We ran rev-vdW-DF2//r²SCAN+rVV10 on the reaction Ni(dmap)2 → Ni(dmap)* + dmap* (Ni(dmap)2 = bis(1-dimethylamino-2-propoxo)nickel) on bare Ru(0001) (1.57 nm² cell) (remark: not checked against measurements; its electronic state is in doubt) and found that its reaction energy from the separated reactants to the adsorbed products, with the surface annealed is -3.51 eV. When the reaction [C4H3S]* + HfCp(NMe2)3 → NMe2* + [C4H3S]Hf(C5H5)(NMe2)2* (HfCp(NMe2)3 = (cyclopentadienyl)tris(dimethylamido)hafnium) at a full inhibitor layer of thiophene (bound by thiophene → C4H3S* + ½ H2; 4.7 per nm²) on bare (111) face of copper (surface cell area 1.48 nm²) is calculated with rev-vdW-DF2//r²SCAN+rVV10 (remark: not checked against measurements; a structure isn't fully relaxed; from a constrained structure, not a true saddle), the TS energy relative to separated reactants is 3.41 eV and the reaction barrier from the adsorbed state is 3.96 eV. We ran ωB97M-V//r²SCAN+rVV10 on the reaction O-H* + Ir(MeCp)(chd) → O-Ir(MeCp)(chd·H)* (Ir(MeCp)(chd) = (1,3-cyclohexadiene)(methylcyclopentadienyl)iridium) on amorphous SiO2 with a methylated surface, used as a model of SiOCH, having 2.8 Si-CH3 and 1.4 OH per square nanometer (surface cell area 1.45 nm²) (remark: r2SCAN+rVV10 missed its lab check on barriers; one patch of a glass that a learned potential made; the slab may have a lower form) and found that its reaction barrier from the adsorbed state is 1.50 eV and its TS energy relative to separated reactants is 0.62 eV. We ran transition-state theory on rev-vdW-DF2//r²SCAN+rVV10 on the reaction [C4H9S]* + AlEt3 → Et* + [C4H9S]AlEt2 (AlEt3 = triethylaluminium) at a full inhibitor layer of butanethiol (bound by BuSH → C4H9S* + ½ H2; 6.1 per nm²), less one molecule per cell, on bare W(110) (1.48 nm² cell, gas at 10 Pa) (remark: not checked against measurements; from a constrained structure, not a true saddle; its electronic state is in doubt; the reference layer relaxed to a lower form; the separated products may be too high; with estimated vibrations) and found that its lg(r_net / s⁻¹) per site, competing pathways excluded, T = 150 °C is -14.4, its lg(r_net / s⁻¹) per site, competing pathways excluded, T = 250 °C is -11.3 and its lg(r_net / s⁻¹) per site, competing pathways excluded, T = 350 °C is -9.9. We ran transition-state theory on ωB97M-V//r²SCAN+rVV10 on the reaction Ge2H6 → GeH3* + GeH3* on a-HfO2 (6.7 OH/nm²) (in-plane cell area 1.19 nm², pressure of the gas 10 Pa) (remark: r2SCAN+rVV10 missed its lab check on sticking probabilities; a lower path may exist; one patch of a glass that a learned potential made; the product can fall back, so it assumes a further step that takes 1 s; with estimated vibrations) and found that its lg(r_net / s⁻¹) per site, competing pathways excluded, T = 150 °C is -12.8, its lg(r_net / s⁻¹) per site, competing pathways excluded, T = 250 °C is -12.9, its lg(r_net / s⁻¹) per site, competing pathways excluded, T = 350 °C is -12.9 and its lg(r_net / s⁻¹) per site, competing pathways excluded, T = 450 °C is -12.9. We ran transition-state theory on rev-vdW-DF2//r²SCAN+rVV10 on the reaction MoO2Cl2 → MoO2Cl* + Cl* at a full inhibitor layer of benzaldehyde (bound by benzaldehyde → benzaldehyde*; 2.2 per nm²), less one molecule per cell, on bare TiN(100) surface (in-plane cell area 1.78 nm², pressure of the gas 10 Pa) (remark: not checked against measurements; the product can fall back, so it assumes a further step that takes 1 s; with estimated vibrations) and found that its lg(r_net / s⁻¹) per site, competing pathways excluded, T = 250 °C is -7.6, its lg(r_net / s⁻¹) per site, competing pathways excluded, T = 400 °C is -5.7 and its lg(r_net / s⁻¹) per site, competing pathways excluded, T = 550 °C is -4.4.